HfZrSn2Se8, nanosheet, +3% biaxial strain in its plane by DFT-PBEsol => mean nearest-neighbour distance 2.698 Å, vertical distance between the top and bottom atoms 3.091 Å, distance from selenium to the closest atom in its first coordination shell 2.677 Å, distance from selenium to the furthest atom in its first coordination sphere 2.815 Å
ScGaN2 (R-3m) by DFT-PBEsol => density 5.749 g/cm3, mean nearest-neighbour distance 2.164 Å